Computed values

| Crystal | Space group | System | Method | Remark | Result |
|---|---|---|---|---|---|
| niobium | #229 | unsupported 1.17-nm-thick nanosheet with (110) faces, made, thickness: 5 atomic layers, adsorbate: H (ordered, top side only), coverage: 6.4 atoms/nm² | RPBE on rescaled r2SCAN geometries | - | density of states at the Fermi energy per conductor atom 1.28 states/(eV atom) |
| ordered Hf$_{0.5}$Zr$_{0.5}$O$_{2}$ | #7 | Ag$_{\mathrm{Hf}}$, polar orthorhombic structure, Hf and Zr in alternate (001) atomic planes, charge +1, spin quantum number 1, close to C1 point symmetry | r2SCAN on HSE06 geometries | a lower, rearranged state exists | integrated spin density summed over all Ag sites 0.10 electrons; integrated spin density summed over all Hf sites -0.02 electrons; integrated spin density summed over all O sites 1.96 electrons; integrated spin density summed over all Zr sites -0.04 electrons |
| zero-bias junction of FE Hf$_{0.5}$Zr$_{0.5}$O$_{2}$(001) (Pca2_1) with Ti-terminated TiB$_{2}$(0001) on both sides | - | 8 cation planes thick, ordered alloy, AlB2-type TiB2 strained to fit the film, abrupt single-domain model, polarization counted from cubic fluorite, polarized from bottom to top, with one O moved from the film's outermost layer into the electrode at the top interface, one per 79 Å², neutral cell | PBEsol with a finer k-mesh on r2SCAN+rVV10 geometries | the same calculation in r2SCAN+rVV10 missed its lab check; includes a change in the film far from the defect | energy to transfer that O atom into the electrode 6.29 eV |
| vanadium disilicide | #180 | unsupported 1.48-nm-thick nanosheet with (0001) faces, made, 7-monolayer film, J ∥ [11$\bar{2}$0], 300 K | PBEsol on rescaled r2SCAN geometries | not checked against measurements | width-normalized ballistic conductance at ΔE$_{F}$ = -0.2 eV 7.32 G₀/nm; width-normalized ballistic conductance at ΔE$_{F}$ = -0.1 eV 7.00 G₀/nm; width-normalized ballistic conductance at ΔE$_{F}$ = +0.1 eV 6.93 G₀/nm; width-normalized ballistic conductance at ΔE$_{F}$ = +0.2 eV 6.59 G₀/nm |
| Ni$_{2}$Al$_{3}$ | #164 | freestanding [2$\bar{1}$$\bar{1}$0]-oriented nanowire, 0.66 nm in diameter,, 10-atom Al$_{6}$Ni$_{4}$ repeat unit, axial transport at 300 K | PBEsol on rescaled r2SCAN geometries | not checked against measurements | ballistic conductance at E − E$_{F}$ = -0.2 eV 4.59 G₀; ballistic conductance at E − E$_{F}$ = -0.1 eV 4.98 G₀; ballistic conductance at E − E$_{F}$ = +0.1 eV 3.87 G₀; ballistic conductance at E − E$_{F}$ = +0.2 eV 1.71 G₀ |
| single Cl atom inserted into amorphous TiSi | - | averaged over the simulated samples | r2SCAN on a learned potential's geometries | a learned potential made the glass; too high, as those sites weren't relaxed in DFT | median of E$_{site}$ − E$_{min}$ over the other sites 2.47 eV |
| a Si dangling bond (backed by three Si) with added CH3 near the interface of HfO2 on Si(001) | - | 0.6 Å into the Si from interface 1, the upper (001) face of Si against HfO2 | HSE | one site in one model; the site was built around H, so may be tight; a lower structure may be missing; its depth differs with its charge; not checked against measurements | passivation reaction energy (negative if exothermic) exchanging atoms with graphite and H2 molecules (Fermi level at mid-gap of Si) -0.93 eV; CH$_{4}$ passivation energy E$_{pass}$ with 1/2 H$_{2}$ evolved (E$_{F}$ = E$_{v}$ + E$_{g}$/2 of Si, exothermic if negative) 0.44 eV |
| a-Si$_{3}$N$_{4}$ with 4.3 NH$_{2}$/nm² and 4.3 NH/nm² | - | C atom (in a molecule with no bond to the surface; bonded to 3 H and C; one of 2 alike) of intact adsorbed Ru(EtCp)2, surface coverage 0.86 nm⁻² | r2SCAN ΔSCF on r2SCAN+rVV10 geometries | its lab check passed, but had no case like this; one small patch, and a learned potential made the glass; the surface is metastable, as it has a lower form | BE(C 1s) relative to E$_{vac}$ of the surface prior to adsorption (single-line experimental calibration) 289.14 eV |
| gaseous Cu(O2CH)2 | - | name: bis(formato)copper | binary-encounter-Bethe (BEB) theory on Hartree-Fock orbitals with an ωB97M-V threshold | not checked against measurements; its ionization threshold is unsure | total electron impact ionisation cross-section at 12 eV 0.0395 Å²; total electron impact ionisation cross-section at 15 eV 0.470 Å²; total electron impact ionisation cross-section at 20 eV 1.98 Å² |
| gaseous CH2FCF3 | - | name: 1,1,1,2-tetrafluoroethane | G0W0@ωB97X-D3(BJ)//ωB97X-D3(BJ) | not checked against measurements | ionization energy of occupied level 9, counted from the highest, degenerate levels grouped 20.1 eV; ionization energy of occupied level 10, counted from the highest, degenerate levels grouped 20.8 eV; ionization energy of occupied level 11, counted from the highest, degenerate levels grouped 23.1 eV; ionization energy of occupied level 12, counted from the highest, degenerate levels grouped 26.1 eV; ionization energy of occupied level 13, counted from the highest, degenerate levels grouped 38.5 eV; ionization energy of occupied level 14, counted from the highest, degenerate levels grouped 41.5 eV |
| dissociation of adsorbed CH$_{3}$OH into adsorbed CH$_{3}$O and H on C$_{2}$H$_{5}$-precovered Ru(10$\bar{1}$5) (5.9 C$_{2}$H$_{5}$ per nm²) | - | slab cell with a surface area of 1.35 nm² | RPBE//rev-vdW-DF2 | the layer has a lower arrangement that the search missed; the search may have missed a lower arrangement of the layer | ΔΔE_TS (covered − clean, each vs. gas phase) 1.35 eV |
| wurtzite AlN | P63mc | S on N's site next to Sc on Al's site, charge 0, spin 1/2, about Cs symmetry, nucleus: Al with 3 N at 1.85 to 1.87 Å and 1 S at 2.19 Å, 3.71 Å from the atom with the most spin, mean of 2 alike | r2SCAN on HSE06 geometries | - | quadrupole coupling constant C$_{Q}$(²⁷Al) 9.96 MHz; local spin population from Voronoi analysis 0.010 electrons |
| adsorbate-free Cu(100) surface | - | ordered monolayer of the phosphonic acid C11H23O3P (R-PO(OH)2 → RPO3H* + ½ H2, R = undec-10-enyl), 4.51 molecules/nm², 2 per cell | optB88-vdW on rev-vdW-DF2 geometries | not checked against measurements | average reaction energy per adsorbate (uncoated surface and gas as reference, negative = favourable) -3.03 eV |
| formation of Mo(O)$_{2}$(OH)(NH$_{2}$) and Mo(O)$_{2}$(OH)$_{2}$ from H$_{2}$O and Mo(O)$_{2}$(OH)(NHMo(O)$_{2}$(OH)) in an aqueous medium | - | undissociated solutes at 1 mol L⁻¹ in pure water, no explicit solvent molecules | ωB97M-V/C-PCM//B3LYP-D4 | checked against only a few measurements | Gibbs free energy change for the reaction at 25 °C -64.5 kJ/mol |
| amorphous oxide with a metal composition of In:Ga:Zn = 2:3:1 | - | Zn atom (bonded to 4 O at 1.88 to 2.13 Å), quenched structure 4, no defects | HSE06 on r2SCAN geometries | such values missed their lab check; a learned potential made the glass; the sign means little, as η is near 1 | ⁶⁷Zn NQCC (C_Q) 21.9 MHz |
| bare Ir(111) slab | - | surface Ir atom (bonded to 9 Ir, and to C of the adsorbate; level with the adsorbate-free surface's top heavy atom; one of 4 alike) beside the adsorbed product of the step CCTBA → CO* + C11H10Co2O5* (CCTBA dissociates at its Co-C bond), surface coverage 0.98 nm⁻² | r2SCAN+rVV10 | the product may have lower forms | smallest bonded Ir–Ir distance 2.65 Å; longest Ir–Ir bond 2.77 Å; Ir–C bond length to the adsorbate 2.09 Å |